{"formula": "rutile tin dioxide", "sg": "P4₂/mnm, No. 136", "experimental value": "density 7 g/cm³ (tetragonal), a = 4.738, c = 3.187 Å (tetragonal)", "xc": "HSE06", "D_calc [g/cc]": 6.921, "average nearest-neighbor distance ⟨d_NN⟩ [Å]": 2.060, "unit-cell parameter a [Å]": 4.759, "c lattice constant [Å]": 3.193, "shortest interatomic distance involving Sn [Å]": 2.060}
{"formula": "WRh₂", "sg": "I4/mmm, No. 139", "xc": "HSE12s", "calculated E_gap [eV]": 0.00}